At the r2SCAN level, TlCuPaS4 (space group P21/m) shows a Cu–S nearest-neighbor distance of 2.25 Å, a Pa–S nearest-neighbor distance of 2.59 Å and a Tl–S nearest-neighbor distance of 3.11 Å.
According to r2SCAN, CoNb4C2S4 (space group P2/m) has a Nb–C nearest-neighbor distance of 2.20 Å and a Co–S nearest-neighbor distance of 2.37 Å.
According to r²SCAN+rVV10, Zr2NbTe6 (space group C2/m) has a Nb–Te nearest-neighbor distance of 2.83 Å and a Zr–Te nearest-neighbor distance of 2.87 Å.
At the r²SCAN+rVV10 level, C16H16O4S (space group P-1, No. 2) shows a H–O nearest-neighbor distance of 1.01 Å, a C–H nearest-neighbor distance of 1.08 Å, a C–O nearest-neighbor distance of 1.23 Å, a shortest C–C distance of 1.39 Å and an O–S nearest-neighbor distance of 1.45 Å.
At the r2SCAN level, Zr6C3ON2 (space group C2/m, No. 12) shows a Zr–C nearest-neighbor distance of 2.26 Å, a Zr–N nearest-neighbor distance of 2.32 Å and a Zr–O nearest-neighbor distance of 2.39 Å.
According to r2SCAN, CrScLa2S6 (space group P2_1/c, No. 14) has a Cr–S nearest-neighbor distance of 2.40 Å, a Sc–S nearest-neighbor distance of 2.53 Å and a La–S nearest-neighbor distance of 2.87 Å.
According to r2SCAN, Pt3Si2 (space group Cmcm, No. 63) has a Pt–Si nearest-neighbor distance of 2.45 Å.
According to r2SCAN, Al2Ga2NiY (space group Cmcm, No. 63) has a Ni–Ga nearest-neighbor distance of 2.30 Å, a Ni–Al nearest-neighbor distance of 2.39 Å, a shortest Ga–Ga distance of 2.85 Å and an Y–Ga nearest-neighbor distance of 2.89 Å.
At the r2SCAN level, DyCoGa (space group Pnma) shows a Co–Ga nearest-neighbor distance of 2.45 Å and a Dy–Co nearest-neighbor distance of 2.84 Å.
At the r2SCAN level, InAuAs2 (space group P2/m, No. 10) shows a shortest As–As distance of 2.43 Å, an Au–As nearest-neighbor distance of 2.61 Å and an Au–In nearest-neighbor distance of 2.94 Å.
According to r2SCAN, Pt6CoFe3 (space group P2_1/m, No. 11) has a Co–Pt nearest-neighbor distance of 2.59 Å, a Fe–Pt nearest-neighbor distance of 2.61 Å and a shortest Pt–Pt distance of 2.71 Å.
According to r2SCAN, Rh3ZrGe2 (space group P6_3/mmc, No. 194) has a Rh–Ge nearest-neighbor distance of 2.49 Å and a Zr–Rh nearest-neighbor distance of 2.86 Å.
At the r2SCAN level, Pt5CoMn2 (space group Pbam, No. 55) shows a Co–Pt nearest-neighbor distance of 2.65 Å and a Mn–Pt nearest-neighbor distance of 2.68 Å.
At the r2SCAN level, RhMgCa2O6 (space group C2/m, No. 12) shows a Rh–O nearest-neighbor distance of 1.92 Å, a Mg–O nearest-neighbor distance of 2.02 Å and a Ca–O nearest-neighbor distance of 2.31 Å.
According to r2SCAN, Pd7GeP2 (space group I4/mmm, No. 139) has a Pd–P nearest-neighbor distance of 2.38 Å and a Pd–Ge nearest-neighbor distance of 2.78 Å.
At the r2SCAN level, Hf4SiAs (space group P4/mcc, No. 124) shows a shortest As–As distance of 2.65 Å, a shortest Si–Si distance of 2.65 Å and a Hf–Si nearest-neighbor distance of 2.76 Å.